DFT results

- MoI4(ads) on Si-terminated MoSi2(112), tetragonal phase: optB88-vdW//rev-vdW-DF2 (remark: the same calculation in rev-vdW-DF2 missed its lab check; some starts fell apart, so it may be short-lived) adsorption energy E_ads (negative = bound) -3.39 eV, formation energy, ΔE_form, using solid Mo, HI gas and H2 gas as references -4.66 eV
- amorphous In-Ga-O with In:Ga = 1:5, O atom (bonded to 2 In and 2 Ga; to 1 In and 2 Ga without the defect; 2.42 Å from the defect) at interstitial H (charge -1; as H on metal; nearest metals Ga at 1.7 Å, Ga at 1.8 Å, Ga at 2.3 Å, Ga at 2.8 Å and In at 3.3 Å): LAK on r²SCAN geometries (remark: such values missed their lab check; a learned potential made the glass; usually not the lowest form at this charge) oxygen-17 quadrupolar coupling C_Q 2.99 MHz